DFT results

FeIr$_2$ (11-20) (space group P-3m1, No. 164) (5.3 Å thick layer) was studied in PBEsol+DMFT, where its largest lasting moment of a d shell in the paramagnet equals 2.717 μB and its largest instantaneous moment of a d shell equals 2.912 μB.